Benchmark for Cr3Rh (Pm-3n)

### Debye temperature
| source | value | notes |
|---|---|---|
| r2SCAN | 443 K | calculated |
| expt. | 460 K | β A15 |

### Band gap
| source | value | notes |
|---|---|---|
| r2SCAN | 0.00 eV | calculated |
| expt. | 0 eV | A15, a metal, no gap |